First-principles data

Mo1 Ta2 W3 in Cmmm by r2SCAN -> imaginary part of the dielectric constant due to interband transitions at 3 eV 19, imaginary part of the dielectric constant due to interband transitions at 5 eV 22